Simulation summary

Formula & Space group & Method & Theoretical band gap [eV] \\
\hline
Mg3BeS2Se2 & R3m & GW (G₀W₀@HSE06) & 4.5 \\